Simulation summary

## Ca₂Hf₃O₈(100) surface (No. 12), outermost layer Ca, subsurface 4 O
r2SCAN meta-GGA results
tensile surface stress averaged over directions: -1.4 N/m

## Cd₂BeO₃(310) surface (No. 36), outermost layer O, subsurface Cd
r2SCAN meta-GGA results
tensile surface stress averaged over directions: -0.7 N/m

## Sc6MgIn (P4/mmm), (101) surface, ending in half a plane of ScMg over 2 Sc
r2SCAN meta-GGA results
tensile surface stress averaged over directions: 1.1 N/m

## Fe₃Ga₄(001) surface (No. 12), outermost layer 2 Ga, subsurface Fe
r2SCAN meta-GGA results
tensile surface stress averaged over directions: 2.0 N/m

## PrIrIn₅(112) surface (No. 123), outermost layer 2 In, subsurface PrIrIn
r2SCAN meta-GGA results
tensile surface stress averaged over directions: 1.7 N/m

## Ag₂Mo₂O₇(010) surface (No. 2), outermost layer O, subsurface O and Ag
r2SCAN meta-GGA results
tensile surface stress averaged over directions: 1.0 N/m

## DyIr2B2 (Fddd), (111) surface, ending in Dy over B
r2SCAN meta-GGA results
tensile surface stress averaged over directions: 0.8 N/m

## zinc-blende ZnS (F-43m), (110) surface, ending in ZnS over ZnS
r2SCAN meta-GGA results
tensile surface stress averaged over directions: 0.2 N/m